First-principles data

Calculations on lithium indate (LiInO2) [P63/mmc, #194] with r²SCAN (remark: doubtful) yield a reciprocal of the direction-averaged inverse hole effective mass of 1.825 mₑ.

Calculations on Pb2ZrTiO6 [P4/mmm] (at 12 GPa) with PBE yield a reciprocal of the direction-averaged inverse hole effective mass of 0.428 mₑ.

With LDA, we obtain for NaNbSe2 [P63/mmc] (+2.4% biaxial strain in the (0001) plane) a reciprocal of the direction-averaged inverse hole effective mass of 0.702 mₑ.

Calculations on Sn3Ge3N8 [Pm] with PBEsol (remark: doubtful) yield a reciprocal of the direction-averaged inverse hole effective mass of 1.577 mₑ.

Calculations on CaZn3O4 [Amm2] with r²SCAN (remark: doubtful) yield a reciprocal of the direction-averaged inverse hole effective mass of 0.844 mₑ.

Calculations on Sr2ZrSnO6 [C2/m, #12] with PBE (remark: doubtful) yield a reciprocal of the direction-averaged inverse hole effective mass of 2.181 mₑ.

With GLLB-SC, we obtain for a sheet of WMoO6 a reciprocal of the direction-averaged inverse hole effective mass of 1.345 mₑ.

Calculations on scandium orthoarsenate (ScAsO4) [I-4, #82] with PBEsol (remark: doubtful) yield a reciprocal of the direction-averaged inverse hole effective mass of 3.341 mₑ.

Calculations on YScAl2N4 [P2/m, #10] with r²SCAN yield a reciprocal of the direction-averaged inverse hole effective mass of 0.482 mₑ.

Calculations on Ga2AlSbAs2 [Cm, #8] ((001) plane strained biaxially by -1%) with LDA yield a reciprocal of the direction-averaged inverse hole effective mass of 0.112 mₑ, a strain energy Es of 1.925 meV per atom and a mean in-plane stress (negative in compression) of -1.301 GPa.

With mBJ, we obtain for ordered GaSb0.25As0.5P0.25 [P-42m, #111] a reciprocal of the direction-averaged inverse hole effective mass of 0.181 mₑ.

Calculations on Ga2AlN3 [P63mc, #186] ([0001]–[11-20] shear strain: +3.38%) with r²SCAN yield a reciprocal of the direction-averaged inverse hole effective mass of 0.571 mₑ, a strain energy Es of 4.060 meV per atom and a shearing stress (τ) of 3.395 GPa.

With PBE+U, we obtain for V2MnCoAs2 [R3m, #160] a reciprocal of the direction-averaged inverse hole effective mass of 0.828 mₑ.

With r²SCAN+D3(BJ)-ATM, we obtain for Ga7P6As [Cm, #8] a reciprocal of the direction-averaged inverse hole effective mass of 0.219 mₑ.

With PBEsol, we obtain for Ba2TiSnO6 [P4/mmm, #123] ((100) plane strained biaxially by -1.6%) (remark: doubtful) a reciprocal of the direction-averaged inverse hole effective mass of 1.061 mₑ.

With PBE+D3(BJ), we obtain for ordered Hg0.5Mg0.5S [P3m1, #156] a reciprocal of the direction-averaged inverse hole effective mass of 0.345 mₑ, a G_VRH of 15.25 GPa, a Hill-averaged Young's modulus of 42.04 GPa, an elastic constant C11 of 79.76 GPa and an elastic constant C12 of 51.05 GPa.

With PBE, we obtain for Pb2GaNbO6 [Amm2, #38] a reciprocal of the direction-averaged inverse hole effective mass of 0.507 mₑ.

Calculations on ordered BiIn0.5Ga0.5O3 [P-6m2, #187] with PBE yield a reciprocal of the direction-averaged inverse hole effective mass of 1.351 mₑ.

With r²SCAN+D4, we obtain for ordered Ga0.2Al0.8P0.8As0.2 [R3m, #160] a reciprocal of the direction-averaged inverse hole effective mass of 0.348 mₑ.

Calculations on ScGaO3 [Pnma, #62] with r²SCAN (remark: doubtful) yield a reciprocal of the direction-averaged inverse hole effective mass of 1.436 mₑ.

Calculations on ordered Ge0.5Si0.5SSe [C2, #5] (+1% strain along the [001] axis, no transverse cell relaxation) with PBEsol yield a reciprocal of the direction-averaged inverse hole effective mass of 1.052 mₑ, a strain energy Es of 0.375 meV per atom and a uniaxial tensile stress (negative in compression) of 0.473 GPa.

With PBEsol, we obtain for LuGa2AlO6 [R3, #146] a reciprocal of the direction-averaged inverse hole effective mass of 2.674 mₑ, a G_VRH of 84.40 GPa, a Hill-averaged Young's modulus of 220.5 GPa, an elastic constant C11 of 348.7 GPa and an elastic constant C12 of 169.0 GPa.

With LDA, we obtain for ScGa2AlO6 [R3, #146] ((0001) plane strained biaxially by -1.5%) (remark: doubtful) a reciprocal of the direction-averaged inverse hole effective mass of 1.969 mₑ.

With GLLB-SC, we obtain for In2GaP3 [Imm2, #44] a reciprocal of the direction-averaged inverse hole effective mass of 0.217 mₑ.

Calculations on ordered CsSnCl1.5I1.5 [P-4m2, #115] with r²SCAN yield a reciprocal of the direction-averaged inverse hole effective mass of 0.045 mₑ.

With LDA, we obtain for Mo2Se3Te [P3m1] a reciprocal of the direction-averaged inverse hole effective mass of 1.136 mₑ.

With r²SCAN+rVV10, we obtain for demicheleite-(Cl) (bismuth thiochloride) a reciprocal of the direction-averaged inverse hole effective mass of 0.693 mₑ.

Calculations on Al3PAs2 [Cm, #8] with PBE+D3 yield a reciprocal of the direction-averaged inverse hole effective mass of 0.273 mₑ.

With RPBE, we obtain for a sheet of Bi2BrICl4 (+0.5% biaxial strain in its plane) a reciprocal of the direction-averaged inverse hole effective mass of 2.948 mₑ.

Calculations on lanthanum orthotantalate (LaTaO4) [P-4m2, #115] (at the lattice parameters of LuTaO4) with PBE (remark: doubtful) yield a reciprocal of the direction-averaged inverse hole effective mass of 1.107 mₑ.

Measurements on SiC (4H, P63mc) find a hole mass of 1 m_e (density-of-states). With GLLB-SC, we obtain for 8H-carborundum [P63mc, #186] a reciprocal of the direction-averaged inverse hole effective mass of 0.753 mₑ.

Calculations on K3Sb2Cl9 [P321, #150] ((0001) plane strained biaxially by -1.5%) with PBEsol yield a reciprocal of the direction-averaged inverse hole effective mass of 0.819 mₑ, a strain energy Es of 0.756 meV per atom and a mean in-plane stress (negative in compression) of -0.185 GPa.